Calculated properties

[DFT-r2SCAN] HfNb2C3 (P-3m1), (10-10) surface, 8.3 Å film: density of states within about 0.2 eV of the Fermi energy = 0.352 states/eV per atom
[DFT-r2SCAN] Cu5Ag4, (001)-oriented slab, about 12 Å thick ({531} on the underlying cubic axes), with Rh for the outermost Ag: density of states within about 0.2 eV of the Fermi energy = 0.461 states/eV per atom
[DFT-HSE06] Hf4CN3 (P4/mmm, no. 123): density of states within about 0.2 eV of the Fermi energy = 0.226 states/eV per atom
[r²SCAN+rVV10] CoZrMg (Cmcm, no. 63), (110) slab, 12.4 Å film: density of states within about 0.2 eV of the Fermi energy = 0.757 states/eV per atom